{"compound": "KAg3Br4", "space_group": "Pm-3m", "method": "LDA", "remark": "doubtful: it includes the strain energy of another functional's geometry", "energy of mixing from AgBr and KBr in the Fm-3m structure [meV/atom]": 77.01}
{"compound": "cubic K3AgBr4", "space_group": "Pm-3m", "method": "PBEsol", "remark": "doubtful: the cell and its end members may not have kept one structure", "energy of mixing from AgBr and KBr in the Fm-3m structure [meV/atom]": 76.67}